When BaNCSCl [No. 11] is calculated with PBEsol (remark: doubtful), the mean electron mass is 1.41 electron masses.
When CuGa5S8 [P-42m] is calculated with PBE+D3(BJ), the mean electron mass is 0.20 electron masses.
When SnTiN2Cl2 [Pmm2] is calculated with WC (remark: doubtful), the mean electron mass is 0.76 electron masses.
When CsRbGe2Cl6 [Pm] (+1.6% uniaxial strain along [100], other dimensions held) is calculated with revPBE+D3(BJ), the mean electron mass is 1.40 electron masses.
When ordered MoS1.5Se0.25Te0.25 [No. 6] is calculated with LDA, the mean electron mass is 0.71 electron masses.
We ran PBEsol on ordered SrTi0.5Zr0.5O3 [No. 123] (remark: doubtful) and found that its mean electron mass is 0.65 electron masses.
We ran r2SCAN on cubic barium titanate (biaxial ε∥ = -0.75%, (001) plane) and found that its mean electron mass is 0.61 electron masses. Measurements on unstrained BaTiO3 (P4mm) find an electron mass of 6.5 m_e.
We ran PBEsol+D3(BJ) on ZnBa2S3 [No. 174] and found that its mean electron mass is 0.53 electron masses.
When ordered Sc0.6In0.4N [No. 139] is calculated with r2SCAN, the mean electron mass is 0.34 electron masses.
When a sheet of ordered In0.5Ga0.5S is calculated with r2SCAN, the mean electron mass is 0.23 electron masses.
We ran PBE on ordered W0.25Mo0.75O3 [No. 6] and found that its mean electron mass is 0.88 electron masses.
When Zn3CdMg2S6 [No. 156] is calculated with PBEsol, the mean electron mass is 0.20 electron masses.
When tetragonal strontium nickel molybdate is calculated with PBEsol (remark: doubtful), the mean electron mass is 0.65 electron masses.
We ran PBE on ordered Hf0.5Zr0.5O2 [No. 115] and found that its mean electron mass is 0.88 electron masses.
We ran LDA on MoWTe4 [C2/m] (remark: doubtful: the k-points may have missed a band edge, or a crossing of bands) and found that its mean electron mass is 0.47 electron masses.
When Sr6GaN5 [P63/mcm] is calculated with PBEsol+D3, the mean electron mass is 0.31 electron masses.